Bi2In4S9 [P-3c1], Cr_In, 4d (1/3, 2/3, z) with z = 0.02, growth limit where the defect's ΔH_f is lowest by r2SCAN with HSE06 band edges (remark: further charges may be stable) → formation energy ΔE_f with the Fermi level at the center of the bandgap 0.27 eV
K2Mg2AsP [P4mm], H_i by r2SCAN+rVV10 with HSE06 band edges (remark: further charges may be stable) → E(+1/-1) - E_VBM 1.44 eV, E_CBM - E(+1/-1) 0.83 eV